Calculated properties

compound  symmetry  case  functional  remark  result
CH₃CH₂OH on Ru(0001) with 0.6 p-cymene nm⁻² preadsorbed  -  1.59 nm² cell, cymene: p-cymene  r2SCAN+rVV10//rev-vdW-DF2  the same calculation in rev-vdW-DF2 missed its lab check on clean surfaces  adsorption energy (negative values indicate binding) -0.90 eV
HfZrO₄  No. 7  pair made of an oxygen vacancy and zirconium-site lanthanum, polar orthorhombic phase, Hf and Zr in alternate (001) planes, charge 0, spin 1/2, on the O site with 1 Hf and 2 Zr at a mean 2.11 Å, about C1 symmetry, nucleus: Hf with 7 O at 2.03 to 2.26 Å, 3.51 Å from the atom with the most spin  DD-PBE0 on HSE06 geometries  the isotropic part lacks core polarization  isotropic component of the ¹⁷⁷Hf hyperfine tensor 22.2 MHz; dipolar ¹⁷⁷Hf hyperfine coupling constant T (A∥ = a_iso + 2T) 0.70 MHz
gaseous SiH3(NiPr2)  -  name: (diisopropylamino)silane (DIPAS)  G0W0@ωB97X-D3(BJ)//ωB97X-D3(BJ)  -  EB of occupied level 7 (numbered from the HOMO, degenerate levels grouped) 13.4 eV; EB of occupied level 8 (numbered from the HOMO, degenerate levels grouped) 13.7 eV; EB of occupied level 9 (numbered from the HOMO, degenerate levels grouped) 14.2 eV; EB of occupied level 10 (numbered from the HOMO, degenerate levels grouped) 14.8 eV; EB of occupied level 11 (numbered from the HOMO, degenerate levels grouped) 15.0 eV; EB of occupied level 12 (numbered from the HOMO, degenerate levels grouped) 15.7 eV
bare anatase-phase TiO₂ (101) substrate  -  C atom (bonded to 2 F and C; one of 2 alike) of intact adsorbed hexafluorobutadiene, θ = 0.86 nm⁻²  r2SCAN ΔSCF on r2SCAN+rVV10 geometries  its lab check passed, but had no case like this; at best metastable, as a reacted form is lower; less sure, as electrons probably drifted into a level that the hole pulls down  BE(C 1s) relative to E_vac of the surface prior to adsorption (single-line experimental calibration) 295.86 eV
unpassivated monoclinic WO₃(001) surface  -  reaction NH3 → NH2* + H* (dissociative adsorption), A = 1.08 nm² per surface cell  HSE06-D3(BJ)//r2SCAN+rVV10  not checked against measurements  precursor-state adsorption energy before reaction (negative = bound) -1.39 eV; energy of reaction, from isolated reactants to product 0.73 eV; reaction energy for the lowest-energy site found, from separated reactants to product 0.33 eV
single Cu adatom on Al(111) with both in-plane lattice constants reduced by 1.5%  -  -  r2SCAN+rVV10  not checked against measurements  Ea for hopping along the fast-diffusion direction 0.044 eV; Ea (exchange mechanism, adatom with surface atom) 0.650 eV
the aqueous cleavage of the In-N bond of InF2(H2O)-NHIn(OH)2(H2O) (a cluster model of InN) by HF with H3O⁺  -  3 further explicit waters, etchant at 1 mol/L, its parts already together, a path on which the metal first binds the new group  ωB97M-V/SMD//B3LYP-D4  this method missed its lab check; the metal has fewer neighbors than in many solids, so may react far more easily than its film; the metal may hold too few waters; ωB97M-V's barriers on metals are below measured ones; forms with a further bridge, which can be much lower, were left out  in vacuo electronic energy contribution to the free energy of activation at 25 °C 164.0 kJ/mol; continuum solvation contribution to the Gibbs energy of activation at 25 °C -84.0 kJ/mol; zero-point energy contribution to the Gibbs free energy of activation at 25 °C -0.6 kJ/mol; thermal enthalpy term ΔH‡_therm of the Gibbs energy of activation at 25 °C -4.7 kJ/mol; −TΔS‡ at 25 °C 9.6 kJ/mol
H-terminated Ge(001)-(2×1)  -  reaction SiH3CH3(g) + H* → SiH2CH3* + H2(g) (exchange with a surface group; the two bonds swap partners) at a surface Ge atom, A = 2.56 nm² per surface cell  transition-state theory on ωB97M-V//r2SCAN+rVV10 with a CCSD(T) cluster correction  not checked against measurements  log10 of the reaction rate per free site in s⁻¹ from the gas at 1 Torr and 300 °C -18.1; log10 of the reaction rate per free site in s⁻¹ from the gas at 1 Torr and 400 °C -14.9; log10 of the reaction rate per free site in s⁻¹ from the gas at 1 Torr and 500 °C -12.6; log10 k (s⁻¹) for barrier crossing from the adsorbed state, 300 °C -10.2; log10 k (s⁻¹) for barrier crossing from the adsorbed state, 400 °C -6.8; log10 k (s⁻¹) for barrier crossing from the adsorbed state, 500 °C -4.3
4H-SiC  P63mc  S on C's site next to interstitial N, 4H polytype, charge 0, spin 1/2, on the hexagonal site of C, about C1 symmetry, nucleus: Si with 3 C at 1.84 to 1.88 Å, 1 S at 2.14 Å and 1 Si at 2.63 Å, with the most spin  HSE  this charge is never the stable one; the isotropic part lacks core polarization  eigenvalue of A(²⁹Si) closest to zero -79.7 MHz; intermediate-magnitude principal value of the ²⁹Si hyperfine tensor -79.9 MHz; largest-magnitude principal value of the ²⁹Si hyperfine tensor -168 MHz
GeH₄/fluorinated rutile-SnO₂(110) (F_t 4.7 nm⁻², F_br 4.7 nm⁻²)  -  coverage 0.78 × 10¹⁴ cm⁻², molecular state  r2SCAN+rVV10  at best metastable, as a reacted form is lower in r2SCAN+rVV10  shortest non-bonded adsorbate Ge to surface F distance 3.11 Å; largest Ge-H bond length change, adsorbed minus free molecule 0.008 Å
F_O in amorphous In-Ga-Zn-O (In:Ga:Zn = 1:2:1)  -  oxygen site, original nearest neighbors: Ga 1.85 Å, Zn 1.94 Å, In 2.27 Å  HISS  a learned potential made the glass; not checked against measurements; one site in one model  Fermi level, counted upwards from the conduction band minimum, at which the ion takes two electrons and parts into a neutral O vacancy and a distant ion (charge +1) 0.16 eV
clean AlN(101̄0) surface  -  C atom (in C2H8NSi; bonded to 3 H and N; one of 2 alike) of reacted SiH3(NMe2) (split into C2H8NSi (on Al and N) and H (on Al)), θ = 1.08 nm⁻²  r2SCAN+rVV10  other products may be lower  C–H bond length 1.09 Å; C–N bond length 1.49 Å; vertical offset Δz from the highest non-H atom of the pre-adsorption surface 2.5 Å
AlI₃ on the Al-terminated (110) surface of D0₂₃ ZrAl₃  -  -  rev-vdW-DF2  some starts fell apart, so it may be short-lived  shortest Al-Zr distance (adsorbate Al, surface Zr) 2.80 Å; minimum Al-Al bond length between adsorbate and surface 2.92 Å; shortest I-Al distance (adsorbate I, surface Al) 2.79 Å; d_max(Al-I) within the adsorbate 2.79 Å
a-In–Ga–Zn–O with cation ratio In:Ga:Zn = 1:4:1  -  O atom (bonded to 2 Ga and 1 Zn; 3.33 Å from the defect) at an O vacancy (charge +2; the missing O was bonded to 3 Ga; nearest metals Ga at 2.3 Å, Ga at 2.3 Å, Ga at 2.9 Å, Zn at 3.0 Å and Ga at 3.0 Å)  r²SCAN  such values missed their lab check; a learned potential made the glass; includes a lasting rearrangement of the glass  electric quadrupole coupling constant C_Q of the O-17 nucleus 6.69 MHz; EFG tensor asymmetry 0.38
elementary step Ta(CH₃)₃Cl₂* → Ta(CH₃)₃Cl* + Cl* on TaSi₂(101̄2) (Si termination) with N(CH₃)₂ pre-adsorbed at 3.9 per nm²  -  in-plane cell area 1.53 nm²  harmonic transition-state theory on optB88-vdW//rev-vdW-DF2  the same calculation in rev-vdW-DF2 missed its lab check on clean surfaces' barriers; may be too fast, as any rise to the separated fragments isn't counted  base-10 logarithm of the forward reaction rate constant in s⁻¹ at 200 °C -2.6; base-10 logarithm of the forward reaction rate constant in s⁻¹ at 300 °C -0.1; base-10 logarithm of the forward reaction rate constant in s⁻¹ at 400 °C 1.7; base-10 logarithm of the reaction probability per incident gas molecule at 300 °C, if not blocked by the layer -11.8
single Na adatom on monolayer MoTe₂  -  -  GGA-PBEsol  the same calculation in r2SCAN+rVV10 missed its lab check on barriers  Ea for hopping along the fast-diffusion direction 0.079 eV